Calculated properties

| crystal | symmetry | system | theory | remark | highest-frequency Γ mode without LO–TO splitting [cm-1] |
|---|---|---|---|---|---|
| ZnH4O2Br2 | C2/m | - | r²SCAN | without LO-TO splitting | 3624 |
| Cs2PdBr3Cl | Amm2 | - | HSE | without LO-TO splitting | 296 |
| lead disulfide | P42/mnm | - | r²SCAN | without LO-TO splitting | 309 |
| Cd3Mg2STe4 | R3m | - | PET-OMAD-S+D3(BJ) (machine-learned potential) | without LO-TO splitting | 366 |
| MoTaNbAl9 | Fmm2 | - | GGA-PBEsol | without LO-TO splitting | 394 |
| LaAg2Al2 | I4/mmm | +1.5% biaxial strain in the (110) plane, other dimensions held | GGA-PBEsol | without LO-TO splitting | 320 |
| In3Al2GaSb6 | C2/m | - | GGA-PBEsol | without LO-TO splitting | 222 |
| ScCoIr2B2 | Cccm | - | PET-OMat-S (machine-learned potential) | without LO-TO splitting | 807 |
| Pb5SSe3Te | I4mm | uniaxial strain ∥ [001]: -1.5% | GGA-PBEsol | without LO-TO splitting | 193 |
| ZrSn2Te6 | P-31m | - | BEEF-vdW | doubtful: it relaxed to a cell whose proportions differ from the given one's by over 8%; without LO-TO splitting | 174 |
| VCu5 | Cmmm | - | GGA-PBEsol | not the ground state; without LO-TO splitting | 263 |
| TaSnSe2 | P-6m2 | -0.75% uniaxial strain along [1-100] | MACE-MPA-0 (machine-learned potential) | without LO-TO splitting | 253 |
| NbRuSi | P-6m2 | +2% equibiaxial strain in (10-10) | GGA-PBEsol | without LO-TO splitting | 377 |
| BaSrRhGe | R3m | - | PET-MAD-S 1.6 (machine-learned potential) | without LO-TO splitting | 201 |
| HgZn4S5 | I-4 | +1.6% biaxial (001) strain at constant perpendicular cell length | r²SCAN | without LO-TO splitting | 310 |
| Zr2TiRh9 | P-3m1 | - | PET-OMAD-S (machine-learned potential) | without LO-TO splitting | 229 |
| TeSe2 | C2/m | uniaxial strain ∥ [001]: +2% | optB86b-vdW | doubtful: it relaxed to a cell whose proportions differ from the given one's by over 8%; without LO-TO splitting | 164 |
| CdHg5Te6 | P3m1 | uniaxial strain ∥ [0001]: +0.8% | CHGNet 0.3.0 (machine-learned potential) | without LO-TO splitting | 116 |
| Zr2MoC2N | P-3m1 | - | PET-OMAD-S (machine-learned potential) | without LO-TO splitting | 648 |
| Be4Se3O | P-43m | - | AM05 | without LO-TO splitting | 644 |
| NbRuCo2 | P4/mmm | shear strain of +3% between the [001] and [110] directions | r²SCAN | without LO-TO splitting | 246 |
| In2Al3P2Sb3 | R3m | pressurized to 1 GPa | r²SCAN | without LO-TO splitting | 436 |
| Lu2N | R-3m | on the lattice of Sc2N | GGA-PBEsol | without LO-TO splitting | 498 |
| Hf2NbGa | P4/mmm | - | HSE | without LO-TO splitting | 191 |